First-principles data

Task: estimate the LDA result for a Cd-on-Ga substitution (next to 1 As and 3 Sb) in As2Ga2InSb (space group P3m1) (12.5% Cd).
Answer: average DOS within approximately ±0.4 eV of the Fermi level 0.122 states/eV per atom